DFT results

Within HSE06, a sheet of GeSb2Te4 (R3m) (1 layer) is found to have a calculated band gap of 0.67 eV. ordered Na0.75Li1.25O (P-43m) was studied in PBEsol+D3(BJ), where its hole mass (harmonic mean over directions) equals 1.580 m_e.